{"formula": "Al2O3 (amorphous, 7.2 surface OH per nm²)", "case": "Cl atom (bonded to Si; accepting an H bond from O; one of 2 alike) of intact adsorbed Si(nPr)Cl3, surface concentration Γ = 0.90 nm⁻²", "xc": "r2SCAN ΔSCF on r2SCAN+rVV10 geometries", "remark": "not checked against measurements; one small patch, and a learned potential made the glass; the surface is metastable, as it has a lower form; at best metastable, as a reacted form is lower; a bond of the surface opens", "core-level Cl 2p3/2 binding-energy shift (relative to Cl bonded to Si in gaseous Si(nPr)Cl3) [eV]": -2.61, "initial-state part of the Cl 2p3/2 shift (relative to Cl bonded to Si in gaseous Si(nPr)Cl3) [eV]": -1.28, "final-state (screening) part of the Cl 2p3/2 shift (relative to Cl bonded to Si in gaseous Si(nPr)Cl3) [eV]": -1.33}
{"formula": "α-cristobalite SiO2(101) surface with 4.9 single silanol groups per nm²", "case": "Cl atom (in Cl3Hf; bonded to Hf; accepting an H bond from O; one of 3 alike) of the adsorbed product of the step O-H* + HfCl4 → O-HfCl3* + HCl, surface concentration Γ = 0.61 nm⁻²", "xc": "HSE06 ΔSCF on r2SCAN+rVV10 geometries", "remark": "not checked against measurements; the product may have lower forms", "ΔBE(Cl 2p3/2) vs. Cl bonded to Hf in HfCl4(g) [eV]": -1.28}
{"formula": "Ru(0001)-(2×2) with 0.25 ML of O in hcp sites", "case": "Cl atom (in Cl2Si; bonded to Si, and to Ru of the surface) of reacted SiHCl3 (split into Cl2Si (on O and Ru), H (on Ru) and Cl (on Ru)), surface concentration Γ = 0.99 nm⁻²", "xc": "PBEsol ΔSCF on r2SCAN+rVV10 geometries", "remark": "not checked against measurements; other products may be lower", "Cl 2p3/2 binding energy shift relative to Cl bonded to Si in gas-phase SiHCl3 (work function of the adsorbate-free surface added) [eV]": -2.41}